Computed values

Calculations on gaseous InCp3⁻ (doublet, rearranged, anion of: tris(cyclopentadienyl)indium) with ωB97X-D3(BJ) yield a Hirshfeld charge on In of 0.46 e and a Hirshfeld ρs(In) of 0.52.